At the DFT (LDA) level, titanium phosphide (space group P-6m2) shows a density of states within about 0.2 eV of the Fermi energy of 1.188 states/eV per atom, a mean Fermi speed of 2.149 10⁵ m/s, a spin polarisation in the vicinity of the Fermi level of -1.85 % and a maximum local spin moment of 0.305 μB.

According to DFT (r2SCAN), LaW2Al4 (space group I4/mmm) has a density of states within about 0.2 eV of the Fermi energy of 0.487 states/eV per atom.

At the HISS+SOC level, VAgSi2 (space group P4/mmm) shows a density of states within about 0.2 eV of the Fermi energy of 0.308 states/eV per atom.

According to DFT-PBEsol, HfRuRhIn (space group F-43m) has a density of states within about 0.2 eV of the Fermi energy of 0.121 states/eV per atom, a Hill shear modulus of 99.79 GPa, a polycrystalline Young's modulus (Hill) of 257.1 GPa, an elastic constant C11 of 318.4 GPa, an elastic constant C12 of 144.6 GPa and an elastic constant C44 of 109.4 GPa.